Q: What does HSE06, as a correction to r²SCAN give for the (100) face of Al2LaN3 in #36 (remark: from the mean of two faces 2.1 eV apart; about 0.6 eV more on a face of like energy)?
A: The electron affinity by HSE06 is 1.49 eV and the ionisation energy by HSE06 at the most stable face is 4.27 eV.

Q: What does HSE06, as a correction to r²SCAN give for the (010) surface of LaTaO4 in P2/c?
A: The electron affinity by HSE06 is 2.39 eV and the ionisation energy by HSE06 is 7.92 eV.

Q: What does HSE06, as a correction to r²SCAN give for the (110) surface of ZnHfTa2O8 in P-421m?
A: The electron affinity by HSE06 is 3.77 eV and the ionisation energy by HSE06 is 8.36 eV.

Task: estimate the HSE06, as a correction to r²SCAN result for the (110) face of SnZrSr2Si2O10 in #2 (against: GaN).
Answer: electron affinity by HSE06 1.77 eV

Q: What does HSE06, as a correction to r²SCAN give for the (001) face of RaBa3SrO9 in #129?
A: The electron affinity by HSE06 is 1.33 eV.

Q: What does HSE06, as a correction to r²SCAN give for the (001) face of BaRa2K2O4 in #8?
A: The electron affinity by HSE06 is 0.42 eV and the ionisation energy by HSE06 at the most stable face is 2.69 eV.

Q: What does HSE06, as a correction to r²SCAN give for the (111) face of HfMgGd2O6 in #73?
A: The electron affinity by HSE06 is 1.63 eV and the ionisation energy by HSE06 is 6.73 eV.

Q: What does HSE06, as a correction to r²SCAN give for the (201) surface of SrTa2O6 in Pnma?
A: The electron affinity by HSE06 is 2.38 eV and the ionisation energy by HSE06 is 7.21 eV.

Q: What does HSE06, as a correction to r²SCAN give for the (001) face of strontium yttrium tantalate (Sr2YTaO6) in #14 (remark: from the mean of two faces 1.4 eV apart; about 1.6 eV more on a face of like energy)?
A: The electron affinity by HSE06 is 0.42 eV and the ionisation energy by HSE06 is 5.92 eV.

Task: estimate the HSE06, as a correction to r²SCAN result for the (111) face of double perovskite IrMgLa2O6 (remark: about 1.7 eV less on a face of like energy).
Answer: electron affinity by HSE06 4.01 eV and ionisation energy by HSE06 5.57 eV

Q: What does HSE06, as a correction to r²SCAN give for the (010) face of Sn2RaO5 in #14?
A: The electron affinity by HSE06 is 1.83 eV and the ionisation energy by HSE06 at the most stable face is 5.84 eV.

Task: estimate the HSE06, as a correction to r²SCAN result for the (11-20) surface of Nd3WO6(BO3) in P63 (remark: 4f levels left out).
Answer: electron affinity by HSE06 1.23 eV

Q: What does HSE06, as a correction to r²SCAN+rVV10 give for the (010) face of ZnErTlS3 in #63 (remark: 4f levels left out)?
A: The electron affinity by HSE06 is 1.86 eV.

Q: What does HSE06, as a correction to r²SCAN give for the (0001) face of ilmenite-type lithium niobate in #148?
A: The electron affinity by HSE06 is 2.13 eV and the ionisation energy by HSE06 at the most stable face is 7.74 eV.
Experiment gives LiNbO3 (R3c) an electron affinity of 1.5 eV.

Q: What does HSE06, as a correction to r²SCAN give for the (111) face of C-type lanthanum oxide?
A: The electron affinity by HSE06 is 0.98 eV and the ionisation energy by HSE06 is 5.93 eV.
As measured, La2O3 (P-3m1) has an electron affinity of 1.9 eV.

Task: estimate the HSE06, as a correction to r²SCAN result for the (100) face of W2Ta2Sc3RbO16 in #15.
Answer: electron affinity by HSE06 -0.89 eV and ionisation energy by HSE06 at the most stable face 4.08 eV